formula & space group & case & functional & remark & compression modulus [GPa] \\
\hline
BCl3 & P63/m & at 8 GPa & DFT-LDA & - & 60 \\
Fe₂Co₇Pd₃ & #8 & - & SevenNet-0 (machine-learned potential) & doubtful: it relaxed to a cell whose proportions differ from the given one's by over 8% & 155 \\
ordered In₀.₅Ga₀.₅AlO₃ & #8 & - & DFT (PBEsol) & - & 107 \\
Ti₄AlN₄ & #87 & - & DFT (PBEsol) & - & 236 \\